Relaxed structures from a DFT study of B on Al's site at the As core of the perfect 60° dislocation in AlAs (F-43m)

They can include metastable forms and reference structures, such as a clean host or a free molecule. Learned potentials proposed many of the starting structures, and made any amorphous part.

The defect in the dipole's cell (Al287As288B, charge -2), relaxed in r2SCAN:
576
Lattice="18.933 -19.7561 -0.9002 22.6942 19.7561 0.4501 0 0 16.0645" pbc="T T T"
As 24.833 -0.433 -0.253
As 23.028 -3.709 -0.015
Al 18.326 -2.874 -0.025
Al 25.344 -2.865 -0.003
As 20.88 -6.992 0.147
Al 23.193 -6.173 0.119
As 16.082 -3.744 0.072
As 30.38 -3.431 0.136
As 20.668 -16.869 0.205
Al 23.034 -16.036 0.211
As 23.203 -13.569 0.228
Al 25.572 -12.802 0.223
As 25.625 -10.303 0.204
Al 20.935 -9.456 0.212
Al 27.965 -9.446 0.24
As 27.977 -6.927 0.174
Al 16.256 -6.19 0.221
Al 30.319 -5.985 0.227
As 10.966 -0.585 0.181
Al 16.122 -16.058 0.267
As 16.282 -13.598 0.33
Al 18.583 -12.75 0.265
As 18.628 -10.29 0.265
Al 14.053 -9.492 0.393
As 13.998 -7.06 0.4
Al 11.569 -2.958 0.395
Al 32.944 -2.777 0.405
As 11.767 -10.311 0.523
Al 9.438 -6.339 0.616
As 33.73 -0.427 0.576
As 40.549 -0.436 0.576
Al 36.063 0.409 0.59
As 7.129 -7.05 0.734
As 9.404 -3.942 0.729
As 36.517 2.85 0.788
Al 5.177 -2.823 0.888
Al 34.461 7.024 0.916
Al 8.344 0.331 0.984
Al 1.289 0.443 1.024
Al 32.136 3.889 1.008
As 32.152 6.309 1.032
As 5.84 -0.434 1.083
As 8.877 2.765 1.119
Al 29.836 10.289 1.119
Al 11.362 3.479 1.247
As 11.333 6.019 1.228
Al 27.571 7.102 1.214
As 13.674 9.458 1.238
As 27.529 9.527 1.218
As 29.908 3.029 1.262
As 25.326 6.175 1.322
Al 13.664 6.94 1.298
As 20.68 9.448 1.333
Al 16.024 10.277 1.303
Al 22.989 10.292 1.31
As 16.096 12.759 1.294
As 23.046 12.754 1.331
Al 18.455 13.572 1.34
Al 25.35 13.623 1.295
As 16.245 2.845 1.428
Al 25.487 3.717 1.415
As 18.409 6.151 1.371
Al 20.722 6.983 1.37
As 18.679 16.035 1.388
As 25.547 16.077 1.369
Al 21.056 16.892 1.4
As 14.386 -0.517 1.532
As 23.225 2.857 1.481
Al 18.561 3.683 1.463
Al 16.641 0.392 1.626
As 21.353 -0.441 1.717
As 28.283 -0.398 1.725
Al 23.626 0.413 1.718
As 19.514 -3.714 2.004
As 26.623 -3.668 2.042
Al 21.8 -2.88 1.965
As 24.402 -6.992 2.138
Al 19.699 -6.17 2.148
Al 14.895 -2.908 2.052
Al 28.97 -2.749 2.068
Al 19.549 -16.038 2.222
Al 22.051 -12.743 2.237
As 22.104 -10.276 2.221
Al 24.439 -9.469 2.205
As 17.415 -7.012 2.228
Al 26.728 -6.138 2.162
As 17.225 -16.901 2.258
As 19.724 -13.576 2.262
As 29.125 -10.322 2.27
Al 17.48 -9.463 2.278
As 31.485 -6.884 2.268
Al 15.172 -12.749 2.352
As 15.194 -10.304 2.386
Al 12.842 -6.24 2.411
Al 33.873 -6.139 2.397
As 12.701 -3.814 2.385
As 34.06 -3.671 2.43
Al 10.616 -9.515 2.544
Al 36.492 -2.861 2.499
Al 30.232 0.849 2.459
As 10.583 -7.104 2.6
As 37.118 -0.451 2.596
Al 39.466 0.415 2.597
Al 32.705 0.585 2.572
Al 6.043 -6.213 2.77
Al 8.427 -3.089 2.804
Al 35.473 3.76 2.821
As 6.122 -3.78 2.877
As 35.578 6.198 2.899
As 2.34 -0.405 3.046
As 33.202 3 2.965
As 8.996 -0.716 3.088
Al 4.726 0.431 3.07
As 5.252 2.87 3.108
Al 7.683 3.618 3.128
As 7.792 6.112 3.149
Al 31.008 7.11 3.051
As 30.988 9.526 3.105
Al 28.791 3.962 3.214
As 28.703 6.375 3.213
Al 10.162 6.908 3.218
Al 12.51 10.344 3.228
Al 26.405 10.325 3.246
As 12.664 2.742 3.292
As 14.885 6.134 3.327
Al 24.18 7.002 3.331
As 17.195 9.446 3.322
As 24.123 9.459 3.311
Al 19.526 10.273 3.341
As 19.596 12.741 3.35
As 26.432 12.764 3.289
Al 21.925 13.586 3.348
As 26.638 2.874 3.409
Al 14.993 3.648 3.401
As 21.89 6.157 3.382
Al 17.219 6.969 3.368
As 22.143 16.046 3.407
Al 24.481 16.926 3.39
Al 13.129 0.28 3.459
As 19.768 2.857 3.493
Al 22.056 3.696 3.473
As 17.869 -0.438 3.682
Al 20.149 0.407 3.689
Al 27.096 0.427 3.697
As 24.816 -0.424 3.755
As 23.025 -3.712 3.999
Al 18.319 -2.872 3.986
Al 25.335 -2.853 4.002
Al 23.193 -6.175 4.133
As 16.072 -3.74 4.08
As 30.372 -3.402 4.15
As 20.671 -16.87 4.223
Al 23.043 -16.041 4.217
As 23.206 -13.57 4.243
As 25.624 -10.284 4.227
Al 20.936 -9.456 4.227
As 20.88 -6.994 4.162
As 27.979 -6.916 4.192
Al 16.254 -6.185 4.233
Al 30.317 -5.959 4.247
Al 16.122 -16.061 4.278
As 16.284 -13.601 4.342
Al 18.585 -12.753 4.277
Al 25.567 -12.777 4.252
As 18.629 -10.292 4.279
Al 27.967 -9.432 4.262
As 11.097 -0.628 4.349
Al 14.054 -9.475 4.403
As 13.99 -7.042 4.405
Al 11.613 -3.004 4.437
Al 32.945 -2.734 4.422
As 11.767 -10.283 4.534
Al 9.45 -6.361 4.647
As 33.698 -0.379 4.596
As 40.518 -0.436 4.617
Al 36.033 0.406 4.609
As 7.134 -7.053 4.757
As 9.438 -3.976 4.776
As 36.523 2.843 4.793
Al 5.168 -2.834 4.911
Al 34.469 7.053 4.92
Al 32.145 3.948 4.986
As 32.16 6.359 5.031
As 5.769 -0.424 5.102
Al 8.208 0.346 5.108
Al 1.253 0.447 5.061
As 8.861 2.763 5.147
Al 29.836 10.287 5.138
Al 30.258 0.891 5.162
As 29.856 3.286 5.25
As 11.332 6.017 5.246
Al 27.567 7.108 5.244
As 27.527 9.531 5.248
Al 11.36 3.473 5.268
As 25.323 6.179 5.337
Al 13.665 6.941 5.314
As 20.683 9.448 5.35
As 13.675 9.46 5.255
Al 16.024 10.28 5.322
Al 22.991 10.291 5.326
As 16.094 12.763 5.317
As 23.047 12.752 5.349
Al 25.35 13.619 5.313
As 16.25 2.846 5.447
Al 25.48 3.722 5.392
As 18.413 6.152 5.389
Al 20.725 6.983 5.385
Al 18.452 13.574 5.361
As 18.667 16.038 5.413
As 25.54 16.073 5.389
Al 21.043 16.89 5.424
As 23.221 2.859 5.496
Al 18.564 3.684 5.479
As 14.4 -0.516 5.561
As 21.352 -0.44 5.736
Al 16.652 0.393 5.652
Al 23.624 0.415 5.723
As 28.248 -0.343 5.777
As 19.511 -3.714 6.014
As 26.623 -3.651 6.048
Al 21.797 -2.88 5.974
Al 14.908 -2.909 6.075
Al 28.958 -2.703 6.077
Al 19.543 -16.038 6.237
As 22.105 -10.275 6.237
Al 24.439 -9.465 6.231
As 17.415 -7.014 6.238
As 24.404 -6.986 6.158
Al 19.698 -6.17 6.161
Al 26.73 -6.126 6.176
As 17.216 -16.9 6.275
As 19.721 -13.575 6.279
Al 22.05 -12.742 6.252
As 29.125 -10.322 6.287
Al 17.48 -9.466 6.29
As 31.484 -6.881 6.28
Al 15.17 -12.75 6.36
As 15.193 -10.305 6.392
Al 12.851 -6.255 6.44
Al 33.868 -6.126 6.417
As 12.726 -3.834 6.432
As 34.042 -3.653 6.455
Al 36.475 -2.858 6.522
Al 32.469 0.67 6.5
Al 10.617 -9.517 6.569
As 10.588 -7.107 6.639
As 37.065 -0.441 6.637
Al 39.431 0.418 6.637
Al 6.049 -6.208 6.789
Al 8.447 -3.087 6.832
Al 35.467 3.759 6.809
As 6.137 -3.773 6.896
As 33.19 3.011 6.936
As 35.574 6.198 6.9
As 2.327 -0.405 7.07
Al 4.703 0.446 7.105
As 5.246 2.878 7.127
Al 31.012 7.105 7.065
As 30.989 9.522 7.126
As 8.999 -0.714 7.163
Al 7.678 3.627 7.152
As 7.789 6.119 7.171
Al 10.161 6.909 7.236
Al 12.509 10.346 7.243
As 12.662 2.736 7.308
Al 28.749 3.966 7.254
As 14.884 6.131 7.343
As 28.702 6.377 7.259
Al 24.178 7.005 7.348
As 17.196 9.445 7.339
As 24.125 9.461 7.33
Al 26.405 10.333 7.271
As 26.436 12.771 7.309
As 26.594 2.917 7.432
Al 14.992 3.644 7.417
As 21.889 6.159 7.401
Al 17.218 6.967 7.384
Al 19.527 10.272 7.358
As 19.597 12.739 7.366
Al 21.927 13.583 7.366
As 22.141 16.043 7.425
Al 24.478 16.923 7.412
Al 13.117 0.272 7.479
As 19.769 2.858 7.512
Al 22.056 3.7 7.488
As 17.882 -0.441 7.701
Al 20.155 0.409 7.707
Al 27.063 0.501 7.706
As 24.82 -0.419 7.779
As 23.025 -3.705 8.014
Al 18.33 -2.875 8.003
Al 25.338 -2.851 8.01
Al 23.192 -6.169 8.149
As 16.088 -3.749 8.097
As 20.659 -16.868 8.239
Al 23.025 -16.033 8.229
Al 20.934 -9.456 8.243
As 20.879 -6.992 8.177
As 27.974 -6.923 8.206
Al 16.261 -6.194 8.249
As 30.355 -3.418 8.157
Al 16.109 -16.059 8.29
As 23.2 -13.567 8.261
Al 18.579 -12.751 8.292
Al 25.57 -12.8 8.286
As 18.626 -10.29 8.295
As 25.624 -10.3 8.251
Al 27.964 -9.443 8.281
Al 30.31 -5.974 8.26
As 16.275 -13.598 8.356
Al 14.059 -9.494 8.418
As 14.003 -7.064 8.424
Al 32.897 -2.727 8.441
As 11.099 -0.622 8.431
As 11.772 -10.309 8.546
Al 11.62 -3.002 8.469
As 40.521 -0.436 8.636
As 33.49 -0.31 8.564
Al 35.913 0.431 8.612
Al 9.45 -6.337 8.68
As 7.139 -7.047 8.776
As 9.435 -3.943 8.829
As 36.498 2.853 8.8
Al 5.174 -2.829 8.927
Al 34.472 7.03 8.93
Al 32.174 3.921 8.974
As 32.158 6.332 9.045
As 5.779 -0.42 9.115
Al 1.263 0.447 9.092
Al 8.222 0.344 9.199
As 8.858 2.762 9.164
As 29.9 3.159 9.21
Al 29.842 10.291 9.157
Al 11.355 3.468 9.283
As 11.33 6.012 9.262
Al 13.661 6.937 9.329
Al 27.564 7.121 9.273
As 13.673 9.457 9.269
As 27.53 9.542 9.274
Al 16.022 10.279 9.337
Al 22.991 10.29 9.344
As 16.094 12.763 9.329
Al 25.354 13.621 9.333
Al 25.459 3.742 9.43
As 18.41 6.15 9.406
As 25.32 6.194 9.363
Al 20.723 6.982 9.404
As 20.683 9.447 9.367
As 23.05 12.751 9.366
Al 18.454 13.573 9.376
As 18.669 16.036 9.426
As 25.547 16.075 9.407
Al 21.045 16.889 9.442
As 16.246 2.841 9.465
As 23.212 2.861 9.518
Al 18.561 3.683 9.497
As 14.42 -0.532 9.562
Al 16.662 0.39 9.667
Al 23.624 0.42 9.745
As 21.355 -0.439 9.758
As 28.256 -0.367 9.765
As 19.517 -3.713 10.036
Al 21.801 -2.878 9.994
Al 30.242 0.925 10.018
As 26.623 -3.653 10.065
Al 14.92 -2.921 10.089
Al 28.974 -2.753 10.105
Al 24.437 -9.462 10.244
As 24.403 -6.982 10.172
Al 19.701 -6.169 10.179
Al 26.732 -6.131 10.192
As 17.204 -16.898 10.287
Al 19.535 -16.035 10.253
As 19.715 -13.573 10.294
Al 22.045 -12.743 10.27
As 22.102 -10.274 10.254
As 29.122 -10.341 10.305
Al 17.481 -9.464 10.309
As 17.417 -7.012 10.26
As 31.483 -6.891 10.294
Al 15.174 -12.747 10.381
As 15.195 -10.304 10.416
Al 33.866 -6.127 10.425
As 12.745 -3.858 10.442
Al 12.861 -6.275 10.453
As 34.042 -3.645 10.452
Al 36.477 -2.858 10.532
Al 10.623 -9.543 10.577
As 10.601 -7.138 10.639
As 37.024 -0.431 10.612
Al 39.407 0.422 10.632
Al 32.659 0.674 10.702
Al 6.055 -6.203 10.807
Al 35.495 3.772 10.836
As 6.152 -3.763 10.908
Al 8.444 -3.012 10.883
As 35.577 6.206 10.924
As 33.208 3.051 10.969
As 2.366 -0.404 11.096
Al 4.751 0.454 11.128
As 5.223 2.885 11.135
Al 31.024 7.092 11.083
As 30.992 9.507 11.14
Al 7.663 3.553 11.19
Al 28.783 3.92 11.243
As 7.791 6.065 11.204
As 12.654 2.717 11.318
As 28.724 6.333 11.255
Al 10.153 6.88 11.26
Al 12.505 10.332 11.26
Al 26.408 10.334 11.297
As 26.443 12.775 11.33
As 8.964 -0.598 11.372
As 26.61 2.909 11.442
Al 14.983 3.637 11.436
As 14.878 6.122 11.358
As 21.889 6.16 11.42
Al 17.213 6.963 11.401
Al 24.175 7.01 11.374
As 17.193 9.439 11.352
As 24.125 9.466 11.35
Al 19.524 10.27 11.373
As 19.598 12.737 11.38
Al 21.928 13.584 11.381
As 22.151 16.043 11.44
Al 24.489 16.929 11.429
Al 13.137 0.262 11.467
As 19.769 2.858 11.53
Al 22.054 3.701 11.513
As 17.878 -0.441 11.723
Al 20.153 0.409 11.729
Al 27.065 0.492 11.738
As 24.829 -0.43 11.794
As 23.027 -3.707 12.033
Al 18.33 -2.874 12.024
Al 25.341 -2.863 12.037
As 16.087 -3.745 12.123
As 20.881 -6.991 12.195
As 27.975 -6.924 12.222
Al 23.194 -6.171 12.167
As 30.367 -3.425 12.185
As 20.658 -16.866 12.253
Al 16.118 -16.056 12.313
Al 23.028 -16.038 12.255
As 23.199 -13.569 12.277
Al 25.565 -12.792 12.287
Al 18.581 -12.75 12.312
As 18.627 -10.289 12.313
As 25.621 -10.295 12.26
Al 20.934 -9.455 12.261
Al 27.964 -9.445 12.292
Al 16.259 -6.19 12.27
Al 30.316 -5.986 12.277
As 16.278 -13.597 12.377
Al 14.057 -9.492 12.442
As 11.155 -0.635 12.437
As 14.001 -7.06 12.451
Al 11.634 -3.016 12.464
Al 32.924 -2.758 12.463
As 11.77 -10.307 12.57
As 40.522 -0.434 12.623
Al 9.457 -6.388 12.669
As 33.616 -0.367 12.674
Al 35.997 0.426 12.653
As 7.137 -7.066 12.788
As 9.463 -4.005 12.79
As 36.509 2.856 12.83
Al 5.231 -2.781 12.931
Al 32.175 3.919 13.027
Al 34.473 7.031 12.959
As 5.982 -0.336 13.118
B 8.138 0.27 13.098
Al 1.261 0.449 13.09
As 32.159 6.329 13.073
As 8.73 2.445 13.169
As 29.906 3.131 13.236
Al 29.84 10.273 13.171
Al 11.287 3.335 13.293
As 11.299 5.93 13.275
Al 13.636 6.897 13.344
Al 27.584 7.071 13.289
As 13.662 9.428 13.284
As 27.536 9.502 13.284
Al 16.013 10.264 13.348
As 16.09 12.752 13.336
Al 25.362 13.645 13.344
As 18.41 6.151 13.421
As 25.325 6.182 13.377
Al 20.722 6.985 13.421
As 20.683 9.451 13.383
Al 22.991 10.298 13.362
As 23.058 12.762 13.38
Al 18.451 13.57 13.387
As 18.671 16.035 13.433
As 25.584 16.104 13.416
As 16.248 2.841 13.478
As 23.225 2.857 13.534
Al 18.561 3.683 13.513
Al 25.479 3.73 13.457
Al 21.048 16.889 13.451
As 14.398 -0.522 13.596
Al 16.649 0.387 13.687
As 21.361 -0.44 13.772
As 28.278 -0.37 13.787
Al 23.633 0.416 13.769
Al 21.803 -2.88 14.015
As 19.517 -3.713 14.054
As 26.629 -3.656 14.088
Al 14.91 -2.909 14.111
Al 28.981 -2.758 14.135
Al 30.288 0.891 14.05
As 24.405 -6.983 14.189
Al 19.701 -6.169 14.197
Al 26.734 -6.134 14.211
As 17.218 -16.896 14.306
Al 19.544 -16.032 14.272
As 19.719 -13.571 14.312
Al 22.048 -12.742 14.286
As 22.104 -10.273 14.27
As 29.122 -10.344 14.313
Al 17.481 -9.463 14.328
Al 24.439 -9.462 14.258
As 17.417 -7.012 14.278
As 31.485 -6.899 14.31
Al 15.174 -12.748 14.402
As 15.195 -10.305 14.435
Al 33.872 -6.148 14.438
Al 12.851 -6.26 14.476
As 12.73 -3.837 14.47
As 34.06 -3.677 14.467
Al 36.492 -2.864 14.548
Al 10.619 -9.536 14.602
As 37.105 -0.448 14.629
Al 39.457 0.42 14.642
As 10.592 -7.127 14.663
Al 32.696 0.658 14.749
Al 6.038 -6.216 14.81
Al 8.418 -3.089 14.79
As 6.119 -3.783 14.916
As 8.848 -0.665 14.872
Al 35.493 3.768 14.868
As 35.577 6.203 14.949
As 33.208 3.043 15.013
As 2.391 -0.404 15.071
Al 4.794 0.441 15.129
Al 31.021 7.086 15.114
As 5.23 2.88 15.167
Al 7.667 3.547 15.154
As 7.792 6.061 15.181
As 30.989 9.503 15.159
As 12.658 2.731 15.338
Al 28.817 3.861 15.337
As 28.734 6.288 15.28
Al 10.154 6.879 15.255
Al 12.506 10.327 15.271
Al 26.401 10.328 15.292
As 26.428 12.766 15.334
Al 14.988 3.643 15.443
As 14.879 6.127 15.374
As 21.887 6.157 15.432
Al 17.213 6.966 15.414
Al 24.176 7.002 15.388
As 17.192 9.443 15.367
As 24.121 9.458 15.361
Al 19.524 10.273 15.388
As 19.598 12.741 15.394
Al 21.929 13.588 15.393
As 22.156 16.048 15.448
Al 24.497 16.932 15.432
Al 13.099 0.276 15.504
As 19.77 2.857 15.543
As 26.62 2.888 15.465
Al 22.058 3.698 15.528
As 17.877 -0.441 15.735
Al 20.152 0.408 15.741
Al 27.082 0.467 15.778
